{"formula": "clean Al(111) surface", "case": "reacted dicobalt hexacarbonyl tert-butylacetylene (rearranged), adsorbate coverage of 0.91 per nm²", "xc": "r2SCAN on r2SCAN+rVV10 geometries", "remark": "other products may be lower", "work function with the adsorbate [eV]": 3.99}
{"formula": "bare Cu(100)", "case": "intact adsorbed EtSH, coverage 0.99 per nm²", "xc": "r2SCAN on r2SCAN+rVV10 geometries", "work function with the adsorbate [eV]": 3.49}
{"formula": "bare cubic TaN(100), distorted", "case": "intact adsorbed BCl3, coverage 0.65 per nm²", "xc": "r2SCAN on r2SCAN+rVV10 geometries", "remark": "the thin slab distorts; the surface is metastable, as it has a lower form; a bond of the surface opens", "work function with the adsorbate [eV]": 3.69}
{"formula": "(111) surface of iridium with 25% of its fcc hollows occupied by oxygen in a 2×2 superstructure", "case": "intact adsorbed CH3, adsorbate coverage of 0.98 per nm²", "xc": "r2SCAN on r2SCAN+rVV10 geometries", "work function with the adsorbate [eV]": 5.60}
{"formula": "clean Co(0001) surface", "case": "intact adsorbed benzotriazole, adsorbate coverage of 1.19 per nm²", "xc": "r2SCAN on r2SCAN+rVV10 geometries", "work function with the adsorbate [eV]": 3.64}
{"formula": "clean Mo(110) surface", "case": "intact adsorbed HNEt2, adsorbate coverage of 0.89 per nm²", "xc": "r2SCAN on r2SCAN+rVV10 geometries", "work function with the adsorbate [eV]": 3.54}
{"formula": "clean W(110) surface", "case": "adsorbed product of the step InMe3 → InMe2* + Me*, adsorbate coverage of 0.88 per nm²", "xc": "r2SCAN on r2SCAN+rVV10 geometries", "remark": "the product may have lower forms", "work function with the adsorbate [eV]": 4.46}